FeIr6Au (P4/mmm) by MACE-MPA-0 (machine-learned potential) → Voigt–Reuss–Hill shear modulus 140.9 GPa, Hill Young's modulus EH 366.3 GPa, elastic constant C11 451.5 GPa, elastic constant C12 240.5 GPa, elastic constant C13 228.9 GPa, elastic constant C33 448.6 GPa
InGaS2 (R3m) by PET-OMat-S+D3(BJ) (machine-learned potential) → Voigt–Reuss–Hill shear modulus 18.55 GPa, Hill Young's modulus EH 46.42 GPa, elastic constant C11 87.00 GPa, elastic constant C12 23.60 GPa, elastic constant C13 10.42 GPa, elastic constant C33 40.79 GPa
W3Mo5 (P2/m) by PET-MAD-S 1.6 (machine-learned potential) → Voigt–Reuss–Hill shear modulus 102.0 GPa, Hill Young's modulus EH 262.2 GPa, Hill-averaged Poisson ratio 0.286, longitudinal acoustic velocity (polycrystalline average) 5.024 km/s, polycrystalline transverse sound velocity 2.751 km/s, Debye temperature from elastic constants 363.3 K
Li2TaNbO6 (R-3) by MACE-MPA-0 (machine-learned potential) → Voigt–Reuss–Hill shear modulus 95.42 GPa, Hill Young's modulus EH 233.7 GPa, elastic constant C11 266.2 GPa, elastic constant C12 56.09 GPa, elastic constant C13 94.56 GPa, elastic constant C33 250.2 GPa